(0001)-oriented rhombohedral AgCSO3F3 surface [R-3], terminated by 3 F, with C beneath; r2SCAN+rVV10; specific surface energy: 0.08 J/m^2
(001)-oriented triclinic MnInF3 surface [P-1], In-terminated, with F beneath; r2SCAN+U+rVV10; specific surface energy: 0.24 J/m^2